Computed values

| formula | symmetry | theory | incompressibility [GPa] | expt. |
|---|---|---|---|---|
| LuAuIn | P-62m | r²SCAN | 99 | - |
| Ti₃Ir₃Al₂ | R3m | r²SCAN | 208 | - |
| YCoGa₃Ge | I4/mmm | r²SCAN | 88 | - |
| Ba₂SrY₂Cu₂PtO₁₀ | C2/m | r2SCAN+U+rVV10 | 121 | - |
| MnCo₅Ga₂ | I4/mmm | r²SCAN | 190 | - |
| Cd₄TeSe₂S | I4̄2m | r2SCAN+rVV10 | 53 | - |
| alpha-Na₂MoO₄ | - | r²SCAN | 60 | - |
| FeSi-type RuSi | P213 | r²SCAN | 222 | - |
| LuNiGa | Pnma | r²SCAN | 110 | - |
| α-B | R-3m | r2SCAN+rVV10 | 217 | B (phase not stated): bulk modulus 178 GPa |
| Li₃FeSiO₅ | Pna2₁ | r2SCAN+U | 84 | - |
| Co₃Ga₂ | P4/mmm | r²SCAN | 182 | - |
| NbZn₂Al | P4/mmm | r²SCAN | 137 | - |
| rock-salt SiTe | - | r2SCAN+rVV10 | 57 | - |
| AgMgGaTe3 | Cm | r²SCAN | 42 | - |
| ScHfSi₂ | P2₁/m | r²SCAN | 132 | - |
| Ni₃Rh₄ | I4/mmm | r²SCAN | 220 | - |
| Sc3TaN4 | P63/mmc | r²SCAN | 252 | - |
| Li₂BaP₂ | I4/mmm | r2SCAN+rVV10 | 49 | - |
| CuCr2S4 | Fd-3m | r²SCAN | 97 | - |
| Mg₂ZnTe₃ | Cc | r2SCAN+rVV10 | 43 | - |
| Sr2Zn3As2O2 | I4/mmm | r²SCAN | 75 | - |
| Nb₁₀C₇ | C2/m | r²SCAN | 236 | - |
| NaLuTi₂O₆ | Pmn2₁ | r²SCAN | 179 | - |
| SrMg₃GeN₄ | Cm | r²SCAN | 115 | - |
| fluorite-type SrCl₂ | Fm3̄m | r²SCAN | 38 | bulk modulus 32.83 GPa (fluorite, 300 K, isothermal, from single-crystal constants, pulse ultrasonic elastic constants) |
| RbCu₄S₃ | P4/mmm | r²SCAN | 51 | - |
| Li₂SrSiO₄ | I4̄2m | r²SCAN | 99 | - |
| V₄O₇ | P1̄ | r²SCAN | 215 | - |
| TiCoRuGa | F-43m | r²SCAN | 222 | - |
| Na2Sc2Sb2O | I4/mmm | r²SCAN | 49 | - |
| δ-K₃AlF₆ | - | r2SCAN+rVV10 | 50 | - |